gas-phase reaction SiCl3(CH2CH2CH3) + B(OH)(OSiH3)2 → SiCl2(CH2CH2CH3)(OB(OSiH3)2) + HCl, second reactant: a molecular model of boron's hydroxyl; surface modeled: silica | transition-state theory with Eckart tunneling on r2SCAN-D4//ωB97X-D3(BJ) (remark: not checked against measurements; part of the path wasn't followed, so the barrier may be higher) | log10 rate constant (cm3 molecule-1 s-1, 100 °C, high-P limit) -29.2 | log10 rate constant (cm3 molecule-1 s-1, 200 °C, high-P limit) -26.5 | log10 rate constant (cm3 molecule-1 s-1, 300 °C, high-P limit) -24.7 | log10 rate constant (cm3 molecule-1 s-1, 400 °C, high-P limit) -23.4
homogeneous gas-phase silylation step SiH2I2 + SiH4 → SiH3SiHI2 + H2 | transition-state theory with Eckart tunneling on ωB97M-V//ωB97X-D3(BJ) (remark: not checked against measurements) | log10 rate constant (cm3 molecule-1 s-1, 100 °C, high-P limit) -51.0 | log10 rate constant (cm3 molecule-1 s-1, 200 °C, high-P limit) -43.1 | log10 rate constant (cm3 molecule-1 s-1, 300 °C, high-P limit) -37.8 | log10 rate constant (cm3 molecule-1 s-1, 400 °C, high-P limit) -34.0
gas-phase ligand-exchange reaction MoO2Br2 + SiCl4 → MoO2BrCl + SiBrCl3 | transition-state theory with Eckart tunneling on PBE0-D3(BJ)//ωB97X-D3(BJ) (remark: not checked against measurements) | log10 rate constant (cm3 molecule-1 s-1, 100 °C, high-P limit) -32.3 | log10 rate constant (cm3 molecule-1 s-1, 200 °C, high-P limit) -28.6 | log10 rate constant (cm3 molecule-1 s-1, 300 °C, high-P limit) -26.2 | log10 rate constant (cm3 molecule-1 s-1, 400 °C, high-P limit) -24.5
homogeneous gas-phase silylation step Al(CH3)2Cl + SiHCl3 → Al(SiCl3)(CH3)Cl + CH4 | transition-state theory with Eckart tunneling on PBE0-D3(BJ)//ωB97X-D3(BJ) (remark: not checked against measurements) | log10 rate constant (cm3 molecule-1 s-1, 100 °C, high-P limit) -29.9 | log10 rate constant (cm3 molecule-1 s-1, 200 °C, high-P limit) -26.8 | log10 rate constant (cm3 molecule-1 s-1, 300 °C, high-P limit) -24.7 | log10 rate constant (cm3 molecule-1 s-1, 400 °C, high-P limit) -23.2
gas-phase ligand exchange Al(CH3CH(CH3)O)(CH3)2 + SiH2Cl2 → Al(CH3CH(CH3)O)(CH3)Cl + SiH2ClCH3 | transition-state theory with Eckart tunneling on ωB97M-V//ωB97X-D3(BJ) (remark: not checked against measurements) | log10 rate constant (cm3 molecule-1 s-1, 100 °C, high-P limit) -26.2 | log10 rate constant (cm3 molecule-1 s-1, 200 °C, high-P limit) -24.1 | log10 rate constant (cm3 molecule-1 s-1, 300 °C, high-P limit) -22.7 | log10 rate constant (cm3 molecule-1 s-1, 400 °C, high-P limit) -21.7
the gas-phase reaction Zr(N(CH3)2)4 + cyclo[NHSiH2NHSiH2] → Zr(cyclo[NSiH2NHSiH2])(N(CH3)2)3 + HN(CH3)2, second reactant: a molecular model of a silazane ring of two Si; surface modeled: silicon nitride | transition-state theory with Eckart tunneling on PW6B95-D3(BJ)//ωB97X-D3(BJ) (remark: not checked against measurements; a structure keeps a stray imaginary mode; overstated, as the saddle lies below the reactants) | log10 rate constant (cm3 molecule-1 s-1, 100 °C, high-P limit) -15.7 | log10 rate constant (cm3 molecule-1 s-1, 200 °C, high-P limit) -15.7 | log10 rate constant (cm3 molecule-1 s-1, 300 °C, high-P limit) -15.6 | log10 rate constant (cm3 molecule-1 s-1, 400 °C, high-P limit) -15.6
the gas-phase oxidative addition Rh(C2H4)Cp + CH3OH → RhH(C2H4)(CH3O)Cp | transition-state theory with Eckart tunneling on PBE0-D3(BJ)//ωB97X-D3(BJ) (remark: the same calculation in ωB97M-V missed its lab check on rates; may be far slower at low pressure) | log10 rate constant (cm3 molecule-1 s-1, 100 °C, high-P limit) -17.6 | log10 rate constant (cm3 molecule-1 s-1, 200 °C, high-P limit) -17.0 | log10 rate constant (cm3 molecule-1 s-1, 300 °C, high-P limit) -16.6 | log10 rate constant (cm3 molecule-1 s-1, 400 °C, high-P limit) -16.3
the gas-phase ligand exchange Ir(MeCp)(chd) + AlCl3 → Ir(chd)Cl + Al(MeCp)Cl2, chd: 1,3-cyclohexadiene | transition-state theory with Eckart tunneling on ωB97M-V//ωB97X-D3(BJ) (remark: not checked against measurements; in ωB97M-V at 300 °C it's limited by the products' separation, so only an upper bound) | log10 rate constant (cm3 molecule-1 s-1, 100 °C, high-P limit) -30.1 | log10 rate constant (cm3 molecule-1 s-1, 200 °C, high-P limit) -25.4 | log10 rate constant (cm3 molecule-1 s-1, 300 °C, high-P limit) -22.4 | log10 rate constant (cm3 molecule-1 s-1, 400 °C, high-P limit) -20.2
gas-phase reaction CH3C(O)OH + SiH(OSiH3)3 → H2 + Si(OSiH3)3(OC(O)(CH3)), second reactant: a molecular model of a hydride; surface modeled: silica | transition-state theory with Eckart tunneling on r2SCAN-D4//ωB97X-D3(BJ) (remark: not checked against measurements) | log10 rate constant (cm3 molecule-1 s-1, 100 °C, high-P limit) -24.6 | log10 rate constant (cm3 molecule-1 s-1, 200 °C, high-P limit) -22.7 | log10 rate constant (cm3 molecule-1 s-1, 300 °C, high-P limit) -21.4 | log10 rate constant (cm3 molecule-1 s-1, 400 °C, high-P limit) -20.5
gas-phase abstraction Cu(acac)2 + H → Cu(CH3C(O)CHC(CH2)O)(acac) + H2, acac: acetylacetonate | transition-state theory with Eckart tunneling on ωB97M-V//ωB97X-D3(BJ) (remark: not checked against measurements) | log10 rate constant (cm3 molecule-1 s-1, 100 °C, high-P limit) -14.4 | log10 rate constant (cm3 molecule-1 s-1, 200 °C, high-P limit) -13.6 | log10 rate constant (cm3 molecule-1 s-1, 300 °C, high-P limit) -13.0 | log10 rate constant (cm3 molecule-1 s-1, 400 °C, high-P limit) -12.5
gas-phase formation of WO(HCOO)Cl3 and HCl from WOCl4 and HCOOH by protonolysis | transition-state theory with Eckart tunneling on CCSD(T)//ωB97X-D3(BJ) (remark: the same calculation in ωB97M-V missed its lab check on rates; overstated, as the saddle lies below the reactants; its basis overbinds saddles with such heavy atoms, so the barrier is probably too low) | log10 rate constant (cm3 molecule-1 s-1, 100 °C, high-P limit) -12.7 | log10 rate constant (cm3 molecule-1 s-1, 200 °C, high-P limit) -12.9 | log10 rate constant (cm3 molecule-1 s-1, 300 °C, high-P limit) -13.0 | log10 rate constant (cm3 molecule-1 s-1, 400 °C, high-P limit) -13.1
gas-phase oxidative addition Ru(chd)(CO)2 + NH3 → RuH(NH2)(chd)(CO)2, chd: 1,3-cyclohexadiene | transition-state theory with Eckart tunneling on r2SCAN-D4//ωB97X-D3(BJ) (remark: the same calculation in ωB97M-V missed its lab check on rates; part of the path wasn't followed, so the barrier may be higher; may be far slower at low pressure) | log10 rate constant (cm3 molecule-1 s-1, 100 °C, high-P limit) -26.5 | log10 rate constant (cm3 molecule-1 s-1, 200 °C, high-P limit) -23.8 | log10 rate constant (cm3 molecule-1 s-1, 300 °C, high-P limit) -22.0 | log10 rate constant (cm3 molecule-1 s-1, 400 °C, high-P limit) -20.7
the gas-phase reaction HfCp2Cl2 + Si(OH)2(OSiH3)2 → Hf(OSi(OH)(OSiH3)2)Cp2Cl + HCl, second reactant: a molecular model of a geminal silanol; surface modeled: silica | transition-state theory with Eckart tunneling on r2SCAN-D4//ωB97X-D3(BJ) (remark: not checked against measurements; overstated, as the saddle lies below the reactants) | log10 rate constant (cm3 molecule-1 s-1, 100 °C, high-P limit) -16.6 | log10 rate constant (cm3 molecule-1 s-1, 200 °C, high-P limit) -17.0 | log10 rate constant (cm3 molecule-1 s-1, 300 °C, high-P limit) -17.1 | log10 rate constant (cm3 molecule-1 s-1, 400 °C, high-P limit) -17.3
gas-phase reaction Ru(chd)(CO)2 + Si(NH2)4 → RuH(NHSi(NH2)3)(chd)(CO)2, second reactant: a molecular model of an amino group; surface modeled: silicon nitride; chd: 1,3-cyclohexadiene | transition-state theory with Eckart tunneling on PBE0-D3(BJ)//ωB97X-D3(BJ) (remark: not checked against measurements) | log10 rate constant (cm3 molecule-1 s-1, 100 °C, high-P limit) -27.1 | log10 rate constant (cm3 molecule-1 s-1, 200 °C, high-P limit) -24.7 | log10 rate constant (cm3 molecule-1 s-1, 300 °C, high-P limit) -23.1 | log10 rate constant (cm3 molecule-1 s-1, 400 °C, high-P limit) -22.0
the gas-phase addition MoOCl3 + HCl → Mo(OH)Cl4 | transition-state theory with Eckart tunneling on CCSD(T)//ωB97X-D3(BJ) (remark: not checked against measurements; may be far slower at low pressure; its basis overbinds saddles with such heavy atoms, so the barrier is probably too low) | log10 rate constant (cm3 molecule-1 s-1, 100 °C, high-P limit) -22.6 | log10 rate constant (cm3 molecule-1 s-1, 200 °C, high-P limit) -20.8 | log10 rate constant (cm3 molecule-1 s-1, 300 °C, high-P limit) -19.6 | log10 rate constant (cm3 molecule-1 s-1, 400 °C, high-P limit) -18.7
gas-phase formation of BBr2OCHO and HBr from BBr3 and HCOOH by protonolysis | transition-state theory with Eckart tunneling on r2SCAN-D4//ωB97X-D3(BJ) (remark: the same calculation in ωB97M-V missed its lab check on rates; overstated, as the saddle lies below the reactants) | log10 rate constant (cm3 molecule-1 s-1, 100 °C, high-P limit) -11.7 | log10 rate constant (cm3 molecule-1 s-1, 200 °C, high-P limit) -12.2 | log10 rate constant (cm3 molecule-1 s-1, 300 °C, high-P limit) -12.6 | log10 rate constant (cm3 molecule-1 s-1, 400 °C, high-P limit) -12.8